Calculated properties

We ran r2SCAN on Y on Hf's site next to interstitial H in monoclinic HfO2 [P21/c] (net spin 0 μB at charge 0 and 1 μB at charge -1) (remark: one charge is never the lowest (negative U); one charge would lose its carrier to a band) and found that its mass-weighted atomic displacement between the relaxed 0 and -1 charge states is 2.05 amu^½ Å and its maximum atomic displacement between charge states 0 and -1 is 0.17 Å.

We ran PBEsol ΔSCF on HSE06 geometries on a Si atom (bonded to 2 O at 1.58 to 1.64 Å and 2 N at 1.74 to 1.77 Å; bonded to the added O; 2.0 Å into the amorphous Si4O5N2 from the interface) at a Si dangling bond (backed by two N and one O) with added O (charge -1; 2.7 Å into the amorphous Si4O5N2 from the interface) in a stack of Si4O5N2 on Si(001) (remark: atoms' shifts narrowly missed their lab check; one small model of the interface; the frozen core made Si's shifts 12% too large in test molecules) and found that its Si 2p chemical shift relative to the same atom in the absence of the defect is -0.41 eV, its initial-state component of the Si 2p CLS vs. the same atom in the defect-free cell is -0.51 eV and its contribution of final-state screening to the silicon 2p XPS shift compared with the same atom without the defect is 0.10 eV.

We ran HISS on near-interface H interstitial in the o-Hf0.5Zr0.5O2(100)/a-SiO2 stack (z = 1.8 Å into a-SiO2 (z = 0 at interface 1), nearest bonded atoms 1 O at q = +1 and 1 Si at q = -1) (remark: one site in one model; a metastable level in HSE06; the H stays a proton, with its electrons on the stack's own atoms; the same calculation in HSE06 missed its lab check) and found that its CTL (+1/0) relative to the o-Hf0.5Zr0.5O2 VBM is 5.74 eV and its CTL (0/-1) relative to the o-Hf0.5Zr0.5O2 VBM is 2.97 eV.

We ran ωB97M-V/SMD//B3LYP-D4 on the breaking of the germanium-germanium bond in GeH2(GeH3)-GeH3 (a molecular model of germanium) by the HF2⁻ ion in water (1 M etchant, +6 explicit H2O, direct reaction, no adduct formed) (remark: this method missed its lab check; no saddle was found, so a constrained structure stands in for it) and found that its electronic energy of the first transition state relative to the separated reactants (Ge-F forms, Ge-Ge breaks and 2 H transfers) is 103.6 kJ/mol.

We ran PBEsol on r2SCAN geometries on phosphorus in place of an tungsten atom in amorphous W2C (average over sites) (remark: not checked against measurements; a learned potential made the glass) and found that its substitutional energy with respect to bulk phosphorus and bulk tungsten is 0.52 eV.

We ran r2SCAN ΔSCF on a Ga atom (neighbours O at 1.81, 1.84, 1.85 and 1.87 Å; nearest metal Ga at 3.02 Å; 3.94 Å from the defect) at an O vacancy (charge +2; the missing O was bonded to 3 Ga; nearest metals Ga at 2.4 Å, Ga at 2.5 Å, Ga at 2.7 Å, Ga at 3.1 Å and Ga at 3.7 Å) in amorphous form of Ga2O3 (remark: not checked against measurements; a learned potential made the glass; includes a lasting rearrangement of the glass; without the cell's charged background, about 0.2 eV higher per unit of positive charge) and found that its XPS chemical shift ΔE_b of the Ga 2p level relative to its mean in the defect-free film is -0.35 eV.

When the reaction Ru(chd)(CO)3* → Ru(CO)3* + chd* on Al-terminated RuAl(100) precovered with 6.2 CH3 per nm² (1.61 nm² cell, chd: 1,3-cyclohexadiene) is calculated with optB88-vdW//rev-vdW-DF2 (remark: the same calculation in rev-vdW-DF2 missed its lab check on clean surfaces' barriers; DFT didn't follow the whole path), the activation energy from the adsorbed reactant is 0.95 eV and the E_TS − E(gas-phase reactant) is 0.06 eV.

When the reaction O-H* + BF3 → O-BF2* + HF (first ligand exchange) on α-cristobalite SiO2(101) slab with 4.9 single Si–OH groups per square nanometer of surface (1.63 nm² supercell) is calculated with r2SCAN+rVV10, the saddle-point distance R(H···F) of the bond formed in the reaction is 1.59 Å, the saddle-point distance R(B···O) of the bond formed in the reaction is 1.47 Å, the TS bond length of the scissile O-H bond is 1.02 Å, the TS bond length of the scissile B-F bond is 1.51 Å and the lower bound for the imaginary frequency ν‡ at the saddle point is 212 cm-1.

We ran r2SCAN+rVV10//rev-vdW-DF2 on CC(O)CHCO on the (100) surface of rhodium (remark: the same calculation in rev-vdW-DF2 missed its lab check) and found that its formation energy taking CH4(g), H2O(g) and H2(g) as reference states is 5.37 eV.

We ran RPBE//rev-vdW-DF2 on H2 on the (110) surface of molybdenum precovered with 12.5 CO species per nm² (surface cell area 1.12 nm²) (remark: a rough estimate, and no saddle) and found that its E_barrier for adlayer penetration, from the gas phase is 1.59 eV.

When a single Zr adatom at a close-packed step of fcc Co(100) is calculated with transition-state theory on RPBE (remark: the same calculation in r2SCAN+rVV10 missed its lab check on barriers), the single-path hop rate of a step-attached adatom along the step foot at 25 °C is 3.7e+09 s⁻¹, the single-path hop rate of a step-attached adatom along the step foot at 100 °C is 1.2e+10 s⁻¹ and the single-path hop rate of a step-attached adatom along the step foot at 250 °C is 4.7e+10 s⁻¹.

When [RhCl4(H2O)2]⁻ in aqueous solution (octahedral structure, 2S + 1 = 1) is calculated with B3LYP-D4/C-PCM with no outer waters, the maximum harmonic vibrational wavenumber is 3783 cm-1.

When a single phosphorus adatom supported on monolayer HfS2 in the 1T phase is calculated with transition-state theory on HSE06//r2SCAN+rVV10 (remark: the same calculation in r2SCAN+rVV10 missed its lab check on barriers; the prefactor is assumed, and may be tenfold off), the surface-diffusion hop rate per path, lowest-barrier direction, 25 °C is 150000 s⁻¹, the surface-diffusion hop rate per path, lowest-barrier direction, 100 °C is 6.3e+06 s⁻¹, the surface-diffusion hop rate per path, lowest-barrier direction, 250 °C is 4.9e+08 s⁻¹ and the surface-diffusion hop rate per path, lowest-barrier direction, 400 °C is 5.9e+09 s⁻¹.

When an O atom (bonded to 1 In and 3 Zn; 2.67 Å from the defect) at an O vacancy holding one H (charge -1; as H on metal; the missing O was bonded to 1 In and 3 Zn; nearest metals Zn at 1.7 Å, Zn at 1.9 Å, In at 2.1 Å, Zn at 2.6 Å and Zn at 2.9 Å) in amorphous In-Zn oxide (In:Zn = 1:5) is calculated with r2SCAN (remark: such values missed their lab check; a learned potential made the glass; it may ionize in a larger cell; metals trap two of the electrons, and in HSE06 such forms are almost never as stable as charge +1), the C_Q (e²qQ/h) of ¹⁷O is -3.06 MHz and the quadrupole asymmetry parameter η is 0.26.

When an In atom (with a share of the trapped electrons; neighbours O at 2.05, 2.09, 2.41 and 2.50 Å; nearest metal In at 2.86 Å; 4.44 Å from the defect) at interstitial H (charge -1; as a hydroxyl; nearest metals Zn at 2.4 Å, In at 2.6 Å, In at 2.7 Å, In at 3.0 Å and In at 3.3 Å) in amorphous In-Ga-Zn oxide (In:Ga:Zn = 4:1:1) is calculated with HSE06 on r2SCAN geometries (remark: such values missed their lab check, which had only other elements; a learned potential made the glass; metals trap two of the electrons, and in HSE06 such forms are almost never as stable as charge +1; includes a lasting rearrangement of the glass; the sign means little, as η is near 1), the ¹¹⁵In NQCC (C_Q) is -410 MHz and the quadrupole asymmetry parameter η is 0.99.

When gaseous Mo(NMe2)2 (name: bis(dimethylamido)molybdenum) is calculated with CCSD(T)//ωB97X-D3(BJ) (remark: not checked against measurements), the AIE is 5.80 eV, the EA (vertical) is 0.43 eV, the adiabatic electron affinity EA_ad is 0.58 eV and the first VDE of the corresponding monoanion is 0.56 eV.

When the band of the Ga-O stretch of O bonded to Ga and Si (mixed with the Si-O stretch of O bonded to Ga and Si; symmetric Si-C stretch of CH3 bonded to Si; one mode per cell) at the reacting site after the step O-H* + SiMe3(NMe2) → O-SiMe3* + HNMe2 on amorphous InGaZnO4 with 6.9 OH per nm² (1.2 nm² cell) is calculated with PBEsol (remark: not checked against measurements; one small patch, and a learned potential made the glass; the product may have lower forms; rough, from few k-points), the IR band intensity per simulation cell (sum over both field directions parallel to the surface) is 26 km/mol.

We ran r2SCAN on HSE06 geometries on a tellurium–boron defect pair (Te_Si–B_Si) in elemental silicon (charge state 0, total spin 1/2, point group approx. Cs) (remark: the cell is far too small for this state; sensitive to the k-mesh) and found that its net unpaired spin on all boron atoms combined is 0.05 electrons, its net unpaired spin on all silicon atoms combined is 0.94 electrons and its net unpaired spin on all tellurium atoms combined is 0.01 electrons.

When interstitial platinum (Pt_i) in gallium mononitride (charge +3, spin 1/2, about C1 symmetry, nucleus: Ga with 4 N at 1.93 to 1.98 Å, 4.32 Å from the atom with the most spin) is calculated with HSE06 (remark: this charge is never the stable one; the isotropic part lacks core polarization), the gallium-69 hyperfine parameter along the principal axis of weakest coupling is 70.3 MHz, the intermediate-magnitude principal value of the ⁶⁹Ga hyperfine tensor is 70.3 MHz and the principal value of A(⁶⁹Ga) with the greatest magnitude is 117 MHz.

We ran r2SCAN+rVV10 on a surface Ru atom (bonded to 9 Ru, and to N and Zr of the adsorbate; 0.1 Å above the adsorbate-free surface's top heavy atom) beside intact adsorbed ZrCp(NMe2)3 on pristine Ru(0001) (at a coverage of 0.99/nm²) (remark: partly dissociated, with a bond stretched by over 18%) and found that its smallest bonded Ru–Ru distance is 2.63 Å, its longest Ru–Ru bond length is 2.86 Å, its surface–adsorbate Ru–N bond length is 2.23 Å and its surface–adsorbate Ru–Zr bond length is 2.86 Å.

We ran r2SCAN on Cd migration by the interstitial mechanism in RuSi [Pm-3m] and found that its q_Bader(Cd) at the transition state is -0.22 e, its transition-state cadmium magnetic moment is 0 Bohr magnetons, its defect relaxation volume in the saddle-point configuration is 35.1 Å³, its shortest Cd-Si interatomic distance at the saddle point is 2.26 Å and its shortest Cd-Ru interatomic distance at the saddle point is 2.41 Å.

We ran DD-PBE0 on r2SCAN+rVV10 geometries on perovskite BaZrO3:In,Nb (1 In_Zr + 1 Nb_Zr per 8 f.u.) (most stable ordering identified (P-1), optimized at zero stress) (remark: not checked against measurements; its symmetry isn't settled) and found that its calculated band-gap energy is 4.28 eV.

We ran HSE06 on r2SCAN geometries on C on As's site at the Al core of the 30° Shockley partial in aluminium arsenide [No. 216] (Burgers vector 1/6⟨112⟩, line along ⟨110⟩, glide plane (111), core structure: glide set, with its core atoms paired along the line, one defect per 16.1 Å of line) (remark: the same calculation in r2SCAN missed its lab check in Si; includes the potential of a charged line, which depends on the cell) and found that its binding energy to the dislocation (positive = attractive) for a mid-gap Fermi level, charge state +1 at the core and -1 in the bulk is 0.67 eV and its binding energy to the dislocation in charge state -1 (positive = attractive) is 0.15 eV.

When ferroelectric orthorhombic (Pca2_1) Hf0.5Zr0.5O2(111) sandwiched between short-circuited Pt(111) electrodes (6 cation planes thick, ordered alloy, fcc Pt strained to fit the film, abrupt single-domain model, polarization counted from cubic fluorite, with 1/2 O removed for each outermost cation at its top interface, polarized toward the top interface) is calculated with LDA on r2SCAN+rVV10 geometries (remark: not checked against measurements; an electrode reconstructed; an electrode reconstructed in the reference capacitor; includes any change in the interface's reconstruction), the uncorrected energy cost of removing oxygen from the stoichiometric interface, with O2 at 0 K as reference is 2.87 eV per O removed.